First-principles data

## tetragonal FeCo₅Ga₂ (space group I4/mmm, tetragonal), uniaxial strain ∥ [100]: +2%, transverse dimensions constant
PBEsol+DMFT results
largest lasting magnetic moment of any d shell in the paramagnetic regime: 2.546 μB
highest instantaneous on-site magnetic moment of the d electrons: 2.771 μB

## cubic KRuO₃ (space group Pm-3m, cubic)
PBEsol+DMFT results
largest lasting magnetic moment of any d shell in the paramagnetic regime: 0.707 μB
highest instantaneous on-site magnetic moment of the d electrons: 1.790 μB
m*/m_band: 1.576

## monoclinic BaLaNiSbO₆ (space group Cm, monoclinic)
PBEsol+DMFT results
largest lasting magnetic moment of any d shell in the paramagnetic regime: 1.852 μB
highest instantaneous on-site magnetic moment of the d electrons: 1.895 μB

## Lu2WMo (space group P4mm), -3% biaxial strain in the (100) plane
PBEsol+DMFT results
largest lasting magnetic moment of any d shell in the paramagnetic regime: 0.083 μB
highest instantaneous on-site magnetic moment of the d electrons: 1.731 μB
m*/m_band: 1.032